Simulation summary

Within PBEsol, a tetragonal ScTiSi(001) slab (P4/nmm) (14.3 Å film) is found to have a density of electronic states g(E) within roughly 0.2 eV on either side of the Fermi level of 0.833 states/eV per atom. Within WC, trigonal Rh₂Pt (P3̄m1) is found to have a density of electronic states g(E) within roughly 0.2 eV on either side of the Fermi level of 1.591 states/eV per atom and a ⟨v_F⟩ of 4.124 10⁵ m/s.